{"formula": "2H-WS2", "case": "bromine incorporated on the sulfur sublattice", "xc": "hybrid DFT (HSE06)", "remark": "this method missed its lab check", "highest stable charge [e]": 1, "lowest stable charge [e]": 0.00}
{"formula": "Si", "sg": "Fd-3m", "case": "in uniaxial strain normal to (111), lateral lattice held", "xc": "DFT (r2SCAN)", "strain energy (at 18% tensile strain) [meV/atom]": 306.1, "strain energy (at 21% tensile strain) [meV/atom]": 384.5}
{"formula": "gas-phase reaction Ta(NEt2)5 + H2S → Ta(NEt2)4(SH) + HNEt2", "xc": "PBE0-D3(BJ)", "magnitude of the transition state's imaginary frequency [cm-1]": 546, "S-H distance in the transition state (breaking bond) [Å]": 1.501, "Ta-N distance in the transition state (breaking bond) [Å]": 2.187, "N-H distance in the transition state (forming bond) [Å]": 1.555, "Ta-S distance in the transition state (forming bond) [Å]": 3.033}
{"formula": "amorphous indium-gallium oxide (2:1 In:Ga)", "case": "Ga atom (neighbours O at 1.81, 1.86 and 1.87 Å; nearest metal Ga at 3.12 Å; 1.83 Å from the defect) with the most spin in its sphere at an O vacancy (charge +1; the missing O was bonded to 2 In and 1 Ga; nearest metals Ga at 1.8 Å, In at 2.2 Å, In at 2.6 Å, In at 3.2 Å and In at 3.4 Å)", "xc": "DFT (r2SCAN)", "remark": "not checked against measurements; a learned potential made the glass; it may ionize in a larger cell; this method's Ga and In couplings were 30 to 70% too small in two measured radicals; the isotropic part lacks core polarization; this form is never the stable one in HSE06", "isotropic ⁶⁹Ga hyperfine coupling [MHz]": 1338, "principal ⁶⁹Ga hyperfine value (smallest in size) [MHz]": 1280, "principal ⁶⁹Ga hyperfine value (middle in size) [MHz]": 1284, "principal ⁶⁹Ga hyperfine value (largest in size) [MHz]": 1449}
{"formula": "amorphous indium-zinc oxide (5:1 In:Zn)", "case": "In atom (bonded to 3 O and 1 H; to 5 O without the defect; 1.79 Å from the defect) at an O vacancy holding one H (charge +1; as H on metal; the missing O was bonded to 1 In and 2 Zn; nearest metals In at 1.8 Å, Zn at 2.1 Å, Zn at 2.7 Å, In at 3.6 Å and In at 3.6 Å)", "xc": "HSE06 on r2SCAN geometries", "remark": "such values missed their lab check, which had only other elements; a learned potential made the glass", "quadrupole coupling C_Q of ¹¹⁵In [MHz]": 232}
{"formula": "clean cobalt (0001) surface", "case": "reaction Mo(CO)6 → Mo(CO)5* + CO* (dissociative adsorption), in-plane supercell area 0.84 nm²", "xc": "r2SCAN+rVV10", "remark": "not checked against measurements", "adsorption energy before reaction (negative if bound) [eV]": -2.74, "reaction energy (from the separated reactants to the product) [eV]": -2.86}
{"formula": "cubic ZnTe", "case": "silicon incorporated on the zinc sublattice", "xc": "r2SCAN+rVV10 with HSE06 band edges", "remark": "a charge may not be stable; spin-orbit coupling matters here, and is left out", "transition level above valence band (0/-2) [eV]": 2.21, "transition level below conduction band (0/-2) [eV]": 0.11}
{"formula": "Cl_Si defect 3.1 Å beneath the Ni-terminated (100) surface of δ-Ni2Si", "case": "shortest axis b, longest axis c", "xc": "rev-vdW-DF2", "remark": "this method missed its lab check on pure metals; reference state: metastable, as a structure with a displaced host atom lies lower", "segregation energy (from the like site 3.5 Å deep, negative if this site is favored) [eV]": 0.18}
{"formula": "*Al(CH3) → *Al + *CH3 on NiAl(110), Al/Ni-terminated", "xc": "optB88-vdW//rev-vdW-DF2", "remark": "the same calculation in rev-vdW-DF2 missed its lab check", "activation barrier from the adsorbed reactant [eV]": 1.47}
{"formula": "cubic BAs", "case": "hydrogen incorporated on the arsenic sublattice, 1E20 defects/cm3, defect charge -1 e, 1 unpaired e⁻, H relaxed away from the ideal site, free-carrier scattering not included", "xc": "HSE06 (partly with r2SCAN force constants) + T-matrix and Boltzmann transport", "remark": "the same calculation in r2SCAN missed its lab check on dopants that give free carriers; leaves out scattering by the defect's spin or reorientation", "lattice thermal conductivity at 200 K [W/(m K)]": 146, "lattice thermal conductivity at 400 K [W/(m K)]": 90.7, "lattice thermal conductivity at 600 K [W/(m K)]": 73.1}
{"formula": "TS2 for cleavage of the Ge–O bond of the GeO2 model cluster GeF3-OGe(OH)3 by HF in water", "case": "3 further explicit waters, etchant at 1 mol/L, associative path; at this point: Ge-O forms", "xc": "ωB97M-V/SMD//B3LYP-D4", "Ge-O Wiberg bond order (bond to the leaving group)": 0.71, "intrinsic atomic orbital charge on the central Ge [e]": 1.89, "intrinsic atomic orbital charge on the leaving O [e]": -0.93, "Ge-O Wiberg bond order (forming bond)": 0.06}
{"formula": "electron-impact cracking of WCl3(NH2) gas to WCl3⁺ + NH2 + 2e⁻", "xc": "ωB97M-V//ωB97X-D3(BJ)", "remark": "not checked against measurements; a ground state's spin is unsure", "thermochemical threshold energy at 0 K [eV]": 11.90}
{"formula": "gas-phase dissociative electron attachment e⁻ + AlH2(OSiMe3) → AlH2 + OSiMe3⁻", "xc": "r2SCAN-D4//ωB97X-D3(BJ)", "remark": "not checked against measurements", "thermochemical threshold energy at 0 K [eV]": 2.74}
{"formula": "rutile GeO2", "case": "interstitial silicon", "xc": "r2SCAN with HSE06 band edges", "remark": "a lower state may be missing; an unsure finite-size correction; such peaks were too low in GaN", "emission peak if radiative (hole capture at charge +2) [eV]": 0.88}
{"formula": "gas-phase dissociative electron attachment e⁻ + SiH2Ph → SiHPh + H⁻", "xc": "PBE0-D3(BJ)//ωB97X-D3(BJ)", "remark": "not checked against measurements", "thermochemical threshold energy at 0 K [eV]": 2.29}
{"formula": "amorphous In-Zn oxide (In:Zn = 2:1)", "case": "O atom (neighbours Zn at 2.01 Å (which has 4 O), In at 2.17 Å (6 O), In at 2.18 Å (5 O), In at 2.32 Å (6 O); 2.54 Å from the defect) at interstitial H (charge 0; as H on metal; nearest metals Zn at 1.7 Å, In at 2.3 Å, Zn at 2.4 Å, Zn at 2.6 Å and In at 3.2 Å)", "xc": "LAK on r2SCAN geometries", "remark": "a learned potential made the glass; the structure isn't a minimum in HSE06; this form is never the stable one in HSE06", "net s spin on the atom (in its PAW sphere) [electrons]": 0.004, "net p spin on the atom (in its PAW sphere) [electrons]": 0.126}
{"formula": "gaseous SiH(NH2)3", "case": "name: triaminosilane", "xc": "ωB97M-V//ωB97X-D3(BJ)", "N 2p share of the orbital emptied by vertical ionization [%]": 98, "root-mean-square radius of the orbital emptied by vertical ionization [Å]": 1.9}
{"formula": "the gas-phase dissociative electron attachment e⁻ + GeBr2I2 → GeBrI2⁻ + Br", "xc": "B2GP-PLYP-D3(BJ)//ωB97X-D3(BJ)", "remark": "not checked against measurements", "thermochemical threshold energy at 0 K [eV]": -0.75}
{"formula": "wurtzite Al0.75Sc0.25N with 4.17% Hf on the cation sublattice and 4.17% C on the anion sublattice", "case": "zero pressure, one Al34Sc12Hf2C2N46 SQS, single-domain state", "xc": "r2SCAN+rVV10", "remark": "not checked against measurements", "piezoelectric constant e33 [C/m²]": 2.53, "piezoelectric constant e31 [C/m²]": -0.77, "piezoelectric constant e15 [C/m²]": -0.23, "piezoelectric constant e31,f of a clamped film [C/m²]": -2.22}
{"formula": "wurtzite AlN with Zn on 16.7% of the cation sites and Si on 16.7% of the cation sites", "case": "(0001) film at 0% biaxial strain, one quasi-random Al32Zn8Si8N48 cell", "xc": "r2SCAN+rVV10", "mean Bader charge of Al [e]": 2.50, "mean Bader charge of Zn [e]": 1.11, "mean Bader charge of Si [e]": 3.15, "mean Bader charge of N [e]": -2.38}
{"formula": "a-SiCN:H with 21 at.% H (modeled as Si46N32C26H28)", "case": "reaction Si-N + NH3 → Si-NH2 + H-N of one molecule with one Si-N bond, typical-bond average, N = 3", "xc": "PBE0-D3(BJ) on r2SCAN+rVV10 geometries", "remark": "barely checked against measurements; the glass is a bond-switching model; this glass's gap and easiest reactions may be those of defects; probably about 0.2 eV too low, to judge by coupled cluster on molecules; many such bonds gave no path; at some sites the attacked bond doesn't fully break; at some sites the search may have missed a lower form; at some sites a higher saddle may lie on the way; at some sites it includes the molecule's move from another atom, where it may react more easily", "activation barrier (from the molecule's lowest state beside the bond) [eV]": 2.04}
{"formula": "anatase-phase TiO2 with 1 Mg substituted for Ti and 1 O atom removed in a cell of 8 formula units", "case": "energetically preferred among sampled configurations, mechanically free", "xc": "DFT-PBEsol", "remark": "the same calculation in r2SCAN+rVV10 missed its lab check; the anatase cell is probably only metastable; these methods wrongly put other TiO2 phases below rutile", "energy relative to the rutile phase [meV per formula unit]": -51.6}
{"formula": "the reaction CHCHCHCHCH* + O* → CHCHCCHCH* + OH* on Ni(111)", "xc": "harmonic transition-state theory on RPBE//rev-vdW-DF2", "log10 of the forward rate constant in s⁻¹ (200 °C, per site at unit coverages)": 2.2, "log10 of the forward rate constant in s⁻¹ (300 °C, per site at unit coverages)": 4.2, "log10 of the forward rate constant in s⁻¹ (400 °C, per site at unit coverages)": 5.5, "log10 of the backward rate constant in s⁻¹ (300 °C, per site at unit coverages)": 3.9}
{"formula": "gaseous AlMe(OSiH3)⁻", "case": "singlet, anion of: methyl(siloxo)aluminium", "xc": "ωB97X-D3(BJ)", "Hirshfeld charge on the Al atom [e]": -0.13, "Hirshfeld charge on the methyl ligand [e]": -0.38, "Hirshfeld charge on the siloxo ligand [e]": -0.49}